DFT results

amorphous In-Zn oxide (In:Zn = 1:1), metal with a share of the trapped electrons at interstitial H (charge -1; with two electrons trapped on metals); r2SCAN ΔSCF (remark: not checked against measurements; a learned potential made the glass; most sites may ionize in a larger cell; most sites include a lasting rearrangement of the glass; most sites are probably less stable than at charge +1); 1σ spread of the Zn 2p core-level binding-energy shift over 13 sites where that atom is Zn: 0.22 eV